r2SCAN run on Cu_Si at the CoSi₂(111)/Ti(0001) coincidence interface (Si-terminated CoSi₂), substituting on the most open Si site, one solute atom per 0.86 nm², matched at 7:12 surface cells, rotated by 10.9°, Ti strained by -2.2% and -2.2% (remark: not checked against measurements; an idealized interface, with no sites tried inside the Ti; the partner has distorted; the host has moments that may be an artifact; the interface was relaxed in a higher electronic state) finished: impurity segregation energy with respect to a substitutional lattice site in bulk CoSi₂ (negative if bound) = -0.26 eV
r2SCAN run on phosphorus substituting for cobalt at the Σ3 (112)[11̄0] symmetric tilt grain boundary in fluorite CoSi₂, substituting on the most open Co site, one solute atom per 1.04 nm² (remark: not checked against measurements) finished: impurity segregation energy with respect to a substitutional lattice site in bulk CoSi₂ (negative if bound) = 0.61 eV
RPBE run on Ru substituting for Si at the coincidence interface of Si-terminated CoSi2(111) with N-terminated WC-type TaN(0001), one solute atom per 0.86 nm², matched at 7:12 surface cells, rotated by 10.9°, TaN strained by -2.2% and -2.2% (remark: not checked against measurements; an idealized interface, with no sites tried inside the TaN; a lower structure may exist; the clean interface may be only metastable) finished: solute segregation energy to the energetically preferred site from a substitutional site in bulk CoSi₂ (negative if bound) = -0.72 eV
r2SCAN run on substitutional Sn on the Si site at the Si-terminated CoSi₂(111)/β-Si₃N₄(0001) coincidence interface, substituting on the most compressed Si site, one solute atom per 0.49 nm², matched at 4:1 surface cells, rotated by 0°, Si3N4 strained by -1.2% and -1.2% (remark: not checked against measurements; an idealized interface, with no sites tried inside the Si3N4; depends on the coverage, as the cell is narrow) finished: impurity segregation energy with respect to a substitutional lattice site in bulk CoSi₂ (negative if bound) = 1.23 eV